Computed values

GAM gives CaCu$_{2}$Au$_{3}$ (P6/mmm) a mean atomic volume of 20.3 Å³ per atom.

r2SCAN gives In$_{2}$Ga$_{5}$P$_{6}$Sb (R3m) a direction-averaged hole mass m$_{h}$ (harmonic mean) of 0.195 m₀.

LDA predicts that In$_{2}$Ga$_{2}$STe$_{3}$ (P3m1) (remark: without LO-TO splitting) has a highest Γ-point phonon frequency of 293 cm⁻¹.

HISS gives ZrSc2Fe3Pt6 (C2/m) a calculated VBM–CBM gap of 0.00 eV.